{"formula": "CsKSe", "sg": "No. 216", "xc": "PET-OMat-S+D3(BJ) (machine-learned potential)", "longitudinal speed of sound in a polycrystal [km/s]": 2.573, "transverse speed of sound in a polycrystal [km/s]": 1.226, "elastic Debye temperature [K]": 116.7}